## Hg5SeTe4 [I-4], Ga_Hg defect (next to 4 Te), 1 in 15
r2SCAN+SOC results
remark: doubtful: it includes the strain energy of another functional's geometry
substitution energy: 0.19 eV

## La2Ni3P4 [P-4m2], Co_Ni defect (site 3 of 3), 1 in 12
AM05 results
remark: doubtful: it includes the strain energy of another functional's geometry
substitution energy: 0.24 eV

## ZnCN2 (zinc cyanamide) [I-42d], Ga_Zn defect, 1 in 12
PBEsol results
substitution energy: 1.60 eV

## KGaH [C2/m], Rb substituting for K, 1 in 24
r2SCAN results
substitution energy: 0.12 eV

## Al2Ga2N3P [R3m], Hg_Al defect (3-fold site), 1 in 8
r2SCAN+SOC results
remark: doubtful: it includes the strain energy of another functional's geometry
substitution energy: 2.97 eV

## C3Ge3Si5Sn [Pmm2], P_C defect (site 1 of 3), 1 in 12
PBEsol results
substitution energy: -0.86 eV

## CoRuTaTi [Pmmm], Mn_Ta defect, 1 in 8
HSE06 results
remark: doubtful: it includes the strain energy of another functional's geometry
substitution energy: 0.16 eV

## Ga2Al4N3As3 [P3m1], Si substituting for As (next to 1 Al and 3 Ga), 1 in 9
r2SCAN+SOC results
remark: doubtful: it includes the strain energy of another functional's geometry
substitution energy: 1.00 eV

## Al4Fe3Mn [P4/mmm], Cr_Fe defect (site 2 of 2), 1 in 12
PBEsol results
substitution energy: 0.89 eV

## Ba4BrSbSe2 [I4/mmm], S_Se defect, 1 in 8
HSE06 results
remark: doubtful: it includes the strain energy of another functional's geometry
substitution energy: 0.19 eV

## Mg3Rh2Sc3 [P-62m], Hf_Sc defect, 1 in 9
SevenNet-0 (machine-learned potential) results
substitution energy: 0.31 eV

## Ta4Nb2C3 [P3m1], P substituting for C (site 1 of 3), 1 in 12
HSE06 results
substitution energy: 2.24 eV

## L12 Cu3Pt, Fe_Pt defect, 1 in 8
MACE-MPA-0 (machine-learned potential) results
substitution energy: 1.25 eV

## Hf4ZrC4N [R3m], Sn substituting for Zr, 1 in 4
BEEF-vdW results
remark: doubtful: it includes the strain energy of another functional's geometry
substitution energy: 5.70 eV

## Ag8Al4Y [C2/m], Pb_Ag defect (12-fold site), 1 in 16
GAM results
remark: doubtful: it includes the strain energy of another functional's geometry
substitution energy: 1.25 eV

## wurtzite indium arsenide [P6_3mc], Cd_In defect, 1 in 18
HSE06 results
remark: doubtful
substitution energy: 1.08 eV

## CoIrTi4 [P4/mmm], Hf_Ti defect (next to 4 Co, 1 Ir and 9 Ti), 1 in 16
r2SCAN results
substitution energy: 0.27 eV

## La2Sn5 [P2/m], Ba_La defect (12-fold site), 1 in 8
HSE06 results
remark: doubtful
substitution energy: 1.13 eV

## NbS (niobium monosulfide) [P3m1], Ce_Nb defect, 1 in 18
MACE-MPA-0 (machine-learned potential) results
substitution energy: -0.54 eV

## AlCInSc2 [P4/mmm], Ga_In defect, 1 in 6
r2SCAN results
substitution energy: -0.17 eV

## N2SZr3 [P6_3/mmc], Br_S defect, 1 in 6
r2SCAN+SOC results
substitution energy: 2.35 eV

## FeNb3Zr2 [R-3m], Mo_Fe defect, 1 in 4
r2SCAN results
substitution energy: -0.38 eV

## BaS2Tl2 [R-3m], In_Tl defect, 1 in 14
LDA results
remark: doubtful: it includes the strain energy of another functional's geometry
substitution energy: 0.04 eV

## cubic palladium diselenide, In_Pd defect, 1 in 8
PBEsol results
remark: doubtful
substitution energy: 0.50 eV

## AsHRb2Zn [P2_1/m], Ga_Zn defect, 1 in 6
r2SCAN results
substitution energy: 0.57 eV

## Al2C2Mo3Nb [P3m1], Ge_Al defect (next to 6 Al, 3 Mo and 3 Nb), 1 in 8
PET-MAD-S 1.6 (machine-learned potential) results
substitution energy: 0.18 eV

## kesterite-type copper zinc germanium sulfide, Pt_Ge defect, 1 in 4
r2SCAN+D3(BJ) results
substitution energy: 1.82 eV

## Hf2NbS8Zr [P3m1], Br_S defect (site 1 of 8), 1 in 32
HSE06+D3(BJ) results
remark: doubtful: it includes the strain energy of another functional's geometry
substitution energy: 0.50 eV

## In2SSe3Zn [P1], I_Se defect (site 2 of 3), 1 in 15
HSE06 results
remark: doubtful: it includes the strain energy of another functional's geometry
substitution energy: 1.68 eV

## Al5Mo [C2/c], Si_Mo defect, 1 in 6
HSE06 results
substitution energy: 3.83 eV

## stannite-type silver zinc tin sulfide, As_Sn defect, 1 in 4
PBEsol results
substitution energy: 1.57 eV

## Nb3Ni [Pm-3n], Pt substituting for Ni, 1 in 8
LDA results
remark: doubtful: it includes the strain energy of another functional's geometry
substitution energy: -1.40 eV